Simulation summary

When a Ni7Ti5(10-10) slab in P-3m1 (8.2 Å thick layer) is calculated with HSE06 (remark: doubtful: it includes the strain energy of another functional's geometry), the surface formation energy is 2.2 J m⁻².